DFT-PBEsol run on InGa3Al2N6 [R3], neutral vacancy on the N sublattice (site 1 of 4), 24 atoms per supercell finished: calculated widest gap near the Fermi level = 2.015 eV, calculated gap between filled and empty levels = 0.000 eV
DFT-PBEsol run on PdPb2 [I4/mcm], (100) surface, 10.5 Å thick film (remark: doubtful: it includes the strain energy of another functional's geometry) finished: surface energy = 0.67 J/m²